Formula & System & Theory & Remark & Log10 of the zero-point-corrected reverse rate per second (at 125 °C) & Log10 of the zero-point-corrected reverse rate per second (at 400 °C) \\
\hline
O vacancy near the interface of SiO$_{2}$ on a Si$_{0.5}$Ge$_{0.5}$(001) layer strained to the Si lattice & 0.9 Å into the Si0.5Ge0.5 from interface 1, total charge 0, reaction: Si-Si + HF → Si-F + H-Si & HSE06 + transition-state theory with a kT/h prefactor & one path at one site in one model; not checked against measurements & -17.4 & -4.8 \\
vacant O site near the boundary between non-crystalline ZrO$_{2}$ and non-crystalline Al$_{2}$O$_{3}$ & 0.6 Å into the amorphous ZrO2 from interface 1, total charge +2, reaction: H in the O vacancy + H on a nearby anion → the vacancy + H2 & HSE06 + transition-state theory with a kT/h prefactor & one path at one site in one model; the vacancy has moved by the end; the products have a lower arrangement; not checked against measurements & -0.5 & 5.2 \\